Computed values

According to rev-vdW-DF2, CCCC adsorbed on Al-terminated γ-TiAl(110) has a net QTAIM charge on the adsorbate of -4.06 e, a ΔΦ_ads at an area of 1.37 nm² per adsorbate of 0.01 eV and a largest harmonic frequency of the adsorbed species of 1347 cm⁻¹.

At the r²SCAN+rVV10 level, WF6 adsorbed on α-cristobalite SiO2(101) with 4.9 single silanols per nm² (coverage 0.61 per nm², intact) shows a net atoms-in-molecules (Bader) charge on the adsorbate of -0.02 e and a vacuum-level change caused by the adsorbate of -0.04 eV.